Calculated properties

Q: What does r²SCAN give for a Ga atom (bonded to 4 O; 3.56 Å from the defect) at interstitial H (charge -1; as a hydroxyl; nearest metals Ga at 2.4 Å, Ga at 2.6 Å, Ga at 2.6 Å, Ga at 2.7 Å and Ga at 2.8 Å) in amorphous form of Ga₂O₃ (remark: not checked against measurements; a learned potential made the glass; metals trap two of the electrons; includes a lasting rearrangement of the glass; without the cell's charged background, about 0.2 eV higher per unit of positive charge; with the core hole its sign may differ)?
A: The initial-state Ga 1s binding energy relative to the average for gallium in the defect-free film is -0.12 eV and the initial-state contribution to the Ga 1s binding energy shift, referenced to the same atom with no defect present is -0.12 eV.

Task: estimate the r²SCAN result for a Ga atom (neighbours O at 1.87, 1.90, 1.91, 1.92 and 2.30 Å; nearest metal Zn at 2.75 Å) in amorphous Ga-Zn-O with Ga:Zn = 1:5 (defect-free, quenched sample 7) (remark: not checked against measurements; a learned potential made the glass).
Answer: initial-state Ga 1s binding energy relative to the average for gallium in the defect-free film 0.22 eV

Task: estimate the r²SCAN result for a Ga atom (bonded to 5 O; 3.59 Å from the defect) at an O vacancy holding one H (charge -1; as H on metal; the missing O was bonded to 1 In, 1 Ga and 1 Zn; nearest metals Ga at 1.7 Å, Zn at 1.7 Å, In at 2.4 Å, Ga at 2.6 Å and In at 2.9 Å) in amorphous form of InGaZnO₄ (remark: not checked against measurements; a learned potential made the glass; it may ionize in a larger cell; metals trap two of the electrons, and in HSE06 such forms are almost never as stable as charge +1; without the cell's charged background, about 0.2 eV higher per unit of positive charge; with the core hole its sign may differ).
Answer: initial-state Ga 1s binding energy relative to the average for gallium in the defect-free film -0.17 eV and initial-state contribution to the Ga 1s binding energy shift, referenced to the same atom with no defect present -0.08 eV

Q: What does r²SCAN give for a Ga atom (bonded to 4 O; 2.38 Å from the defect) at interstitial H (charge +1; as a hydroxyl; nearest metals Ga at 2.4 Å, Ga at 2.5 Å, Zn at 2.8 Å, Zn at 2.8 Å and Ga at 3.0 Å) in amorphous Ga-Zn oxide (Ga:Zn = 1:1) (remark: not checked against measurements; a learned potential made the glass; without the cell's charged background, about 0.2 eV higher per unit of positive charge; with the core hole its sign may differ)?
A: The initial-state Ga 1s binding energy relative to the average for gallium in the defect-free film is 0.43 eV and the initial-state contribution to the Ga 1s binding energy shift, referenced to the same atom with no defect present is 0.71 eV.

Task: estimate the r²SCAN result for a Ga atom (bonded to 4 O; 3.25 Å from the defect) at an O vacancy holding one H (charge +1; as H on metal; the missing O was bonded to 3 Ga; nearest metals Ga at 1.9 Å, Ga at 2.3 Å, Ga at 2.7 Å, Ga at 2.9 Å and Ga at 2.9 Å) in amorphous In-Ga-O with In:Ga = 1:2 (remark: not checked against measurements; a learned potential made the glass; without the cell's charged background, about 0.2 eV higher per unit of positive charge; with the core hole its sign may differ).
Answer: initial-state Ga 1s binding energy relative to the average for gallium in the defect-free film -0.33 eV and initial-state contribution to the Ga 1s binding energy shift, referenced to the same atom with no defect present 0.03 eV

Task: estimate the r²SCAN result for a Ga atom (bonded to 4 O; 3.88 Å from the defect) at an O vacancy holding one H (charge +1; as H on metal; the missing O was bonded to 2 In and 2 Ga; nearest metals Ga at 1.9 Å, Ga at 2.2 Å, In at 2.4 Å, In at 2.4 Å and Zn at 3.5 Å) in amorphous oxide with a metal composition of In:Ga:Zn = 2:3:1 (remark: not checked against measurements; a learned potential made the glass; without the cell's charged background, about 0.2 eV higher per unit of positive charge; with the core hole its sign may differ).
Answer: initial-state Ga 1s binding energy relative to the average for gallium in the defect-free film 0.01 eV and initial-state contribution to the Ga 1s binding energy shift, referenced to the same atom with no defect present 0.08 eV

Task: estimate the r²SCAN result for a Ga atom (bonded to 4 O; 2.42 Å from the defect) at an O vacancy with two H 3.4 and 5.8 Å away (charge +2; as one H on metal and a hydroxyl; the missing O was bonded to 2 Ga and 1 Zn; the metals nearest to the vacant site are Ga at 1.7 Å, Ga at 2.0 Å, Zn at 2.2 Å, Ga at 3.3 Å and Zn at 3.4 Å) in amorphous Ga-Zn-O with Ga:Zn = 2:1 (remark: not checked against measurements; a learned potential made the glass; includes a lasting rearrangement of the glass; without the cell's charged background, about 0.2 eV higher per unit of positive charge; with the core hole its sign may differ).
Answer: initial-state Ga 1s binding energy relative to the average for gallium in the defect-free film 0.02 eV and initial-state contribution to the Ga 1s binding energy shift, referenced to the same atom with no defect present 0.06 eV

Task: estimate the r²SCAN result for a Ga atom (with a share of the trapped electrons; neighbours O at 1.92, 1.93 and 1.96 Å; nearest metal Ga at 2.39 Å; 3.39 Å from the defect) at interstitial H (charge -1; as a hydroxyl; nearest metals Ga at 2.5 Å, Ga at 2.5 Å, Ga at 2.5 Å, Zn at 2.6 Å and Ga at 3.2 Å) in amorphous Ga-Zn oxide (Ga:Zn = 5:1) (remark: not checked against measurements; a learned potential made the glass; metals trap two of the electrons; without the cell's charged background, about 0.2 eV higher per unit of positive charge; with the core hole its sign may differ).
Answer: initial-state Ga 1s binding energy relative to the average for gallium in the defect-free film 0.20 eV and initial-state contribution to the Ga 1s binding energy shift, referenced to the same atom with no defect present -0.42 eV